Formula, Symmetry, System, Theory, Average nearest-neighbour interatomic distance [Å], avg. 1NN shell distance (Cd site) [Å]
Cd6Si2N, Fm-3m, on the lattice of Mg6Si2N, r²SCAN, 2.394, 2.224